amorphous InGaZnO₄ generated with a cooling rate of 270 K/ps, Ga atom (bonded to 4 O; 3.63 Å from the defect) at an O vacancy (charge +2; the missing O was bonded to 1 Ga and 2 Zn; nearest metals Ga at 2.0 Å, Ga at 3.0 Å, Zn at 3.0 Å, Zn at 3.0 Å and Ga at 3.1 Å)
functional: r²SCAN
remark: such values missed their lab check; a learned potential made the glass; includes a lasting rearrangement of the glass
nuclear quadrupole coupling constant C_Q of ⁷¹Ga: 12.4 MHz
η (EFG): 0.37